Compound  Symmetry  System  Theory  Result
TaW2Mo  Fm-3m  -  r2SCAN  a 6.382 Å; density ρ 16.47 g/cm³; average nearest-neighbor distance ⟨d_NN⟩ 2.764 Å; minimum distance between any two atoms 2.764 Å
Sr2Zn5Sn3  Cmm2  -  r2SCAN  a 6.326 Å; cell length b 6.338 Å; lattice parameter c 11.59 Å
InYAl2N4  P3m1  Ge substituting for Al (site 1 of 2), under +3% of biaxial strain in the (0001) plane (on the ordered crystal's own axes), 1 in 8  PBEsol  a 3.472 Å; lattice parameter c 10.65 Å; average bond length at the dopant site (4 nearest neighbors) 2.005 Å; relative change in volume per atom 0.488 %
CaPd2P2  P2/m  Ta substituting for Ca, 1 in 6  r2SCAN  a 3.972 Å; cell length b 4.118 Å; lattice parameter c 5.125 Å; average bond length at the dopant site (16 nearest neighbors) 3.137 Å; relative change in volume per atom -0.580 %
Sc2MoAl3  R-3m  Nb substituting for Sc, 1 in 16  r2SCAN  a 5.340 Å; lattice parameter c 13.05 Å; average bond length at the dopant site (16 nearest neighbors) 3.129 Å; relative change in volume per atom -0.722 %
ilmenite-type zinc metagermanate  R-3, rhombohedral  sodium atom occupying a germanium lattice site, site fraction 1/8  r2SCAN  a 5.016 Å; lattice parameter c 13.92 Å; average bond length at the dopant site (6 nearest neighbors) 2.270 Å; relative change in volume per atom 2.534 %
tetragonal Co3Ni2Si10  I4/mmm, tetragonal  -  r2SCAN  a 3.765 Å; lattice parameter c 26.70 Å
tetragonal CrPt6Sb  P4/mmm, tetragonal  -  PBEsol  a 3.939 Å; lattice parameter c 7.954 Å